Computed values

- Si: silicon with 2 B and 1 N added, and 2 Si removed, in charge state −1, structure 4bbbc4: PBEsol energy from the start -0.37 eV